DFT results

| Crystal | System | Theory | Remark | Lower limit of log_10[R_uptake(Ru(0001))/R_uptake(HfO2)] at 150 °C | Upper bound for the uptake rate on Ru(0001) relative to that on HfO2, as log10, at 150 °C |
|---|---|---|---|---|---|
| bare Ru(0001) vs. a-HfO2 (6.7 OH/nm²) | initial uptake of tetrakis(dimethylamido)hafnium after the inhibitor trimethoxy(propyl)silane (100 Pa; a full layer wherever it stays), precursor at 10 Pa | transition-state theory on optB88-vdW//r2SCAN+rVV10 (no better than guessing on published processes) | r2SCAN+rVV10 missed its lab check on sticking probabilities; first steps on ideal surfaces, not a film's selectivity; one patch of a glass that a learned potential made; the limits are for a further step that takes 1 s or no time; this approach missed its lab check on selectivity; uptake on Ru(0001) may be too high | -2.4 | 7.9 |